First-principles data

crystal	symmetry	case	functional	result
Ga$_{4}$S$_{3}$Se	C2/m	2D slab, 1-layer slab	HSE06+D3	ionisation energy 6.62 eV
Heusler AlAu$_{2}$Sc	-	(1 1 0)-oriented surface, thickness t = 6.9 Å	r2SCAN+D3(BJ)	work function φ 4.07 eV
Nb$_{4}$W$_{3}$	P1	neutral W-site vacancy (next to 9 Nb and 5 W), periodic cell with 35 atoms	BEEF-vdW	density of states N(E) averaged over approximately E$_{F}$ ± 0.4 eV 0.861 states/eV per atom
Al$_{3}$Sc$_{5}$	P4/mmm	-	GGA-PBEsol	density of states N(E) averaged over approximately E$_{F}$ ± 0.4 eV 0.893 states/eV per atom